Calculated properties

r2SCAN run on monoclinic ZnInO4B (space group C2/m) finished: holes' distance to the next band at their edge = 0.61 eV, electrons' least distance to the next band, among the states near their edge = 1.83 eV, holes' least distance to the next band, among the states near their edge = 0.48 eV
r2SCAN+rVV10 run on KCaICl2 (space group Cmcm) finished: holes' distance to the next band at their edge = 0.11 eV, electrons' least distance to the next band, among the states near their edge = 0.03 eV, holes' least distance to the next band, among the states near their edge = 0.00 eV, distance from the electrons' edge to the other spin's = 0.00 eV, distance from the holes' edge to the other spin's = 0.00 eV, mean mass of the heavier carrier = 1.05 mₑ
r2SCAN run on hexagonal WSi2N4 (space group P6_3/mmc) finished: holes' distance to the next band at their edge = 0.15 eV, electrons' least distance to the next band, among the states near their edge = 0.00 eV, holes' least distance to the next band, among the states near their edge = 0.00 eV
r2SCAN+rVV10 run on USb2O6 (space group C2/m) finished: holes' distance to the next band at their edge = 1.49 eV, electrons' least distance to the next band, among the states near their edge = 0.00 eV, holes' least distance to the next band, among the states near their edge = 1.18 eV
r2SCAN+rVV10 run on tetragonal Zn2SeCl2 (space group P-4m2) finished: holes' distance to the next band at their edge = 0.00 eV, electrons' least distance to the next band, among the states near their edge = 0.39 eV, holes' least distance to the next band, among the states near their edge = 0.00 eV, distance from the electrons' edge to the other spin's = 0.00 eV, distance from the holes' edge to the other spin's = 0.00 eV, mean electron mass within the layers = 0.21 mₑ
r2SCAN+rVV10 run on orthorhombic GaSeBr (space group Pnma) finished: holes' distance to the next band at their edge = 0.01 eV, electrons' least distance to the next band, among the states near their edge = 0.41 eV, holes' least distance to the next band, among the states near their edge = 0.00 eV, mean electron mass within the layers = 0.28 mₑ
r2SCAN run on Zn4In2O7 (space group P63/mmc) finished: holes' distance to the next band at their edge = 0.00 eV, electrons' least distance to the next band, among the states near their edge = 0.13 eV, holes' least distance to the next band, among the states near their edge = 0.00 eV, distance from the electrons' edge to the other spin's = 0.00 eV, distance from the holes' edge to the other spin's = 0.00 eV
r2SCAN+rVV10 run on tetragonal MnKSb (space group P4/nmm) finished: holes' distance to the next band at their edge = 0.00 eV, electrons' least distance to the next band, among the states near their edge = 0.00 eV, holes' least distance to the next band, among the states near their edge = 0.00 eV
r2SCAN+rVV10 run on Li2La2AsI5 (space group Cmmm) finished: holes' distance to the next band at their edge = 0.10 eV, electrons' least distance to the next band, among the states near their edge = 1.46 eV, holes' least distance to the next band, among the states near their edge = 0.00 eV, distance from the electrons' edge to the other spin's = 0.00 eV, distance from the holes' edge to the other spin's = 0.00 eV
r2SCAN+rVV10 run on KMgBi (space group P4/nmm) finished: holes' distance to the next band at their edge = 0.00 eV, electrons' least distance to the next band, among the states near their edge = 0.55 eV, holes' least distance to the next band, among the states near their edge = 0.00 eV, mean mass of the heavier carrier = 0.53 mₑ, contrast between the electrons' and the holes' directions = 8.4
r2SCAN+rVV10 run on rhombohedral BiMg2I (space group R-3m) finished: holes' distance to the next band at their edge = 0.00 eV, electrons' least distance to the next band, among the states near their edge = 0.17 eV, holes' least distance to the next band, among the states near their edge = 0.00 eV, limited density-of-states mass of the electrons = 1.26 mₑ
r2SCAN run on tetragonal Cd2SiS4 (space group I-4) finished: holes' distance to the next band at their edge = 0.67 eV, least vertical distance from the electrons' band to the next, near its edge = 0.81 eV, holes' least distance to the next band, among the states near their edge = 0.32 eV